LDA predicts that Cl2 F4 Hf1 Rb2 in C2/m (remark: doubtful) has a hole mass (harmonic mean over directions) of 2.155 m_e.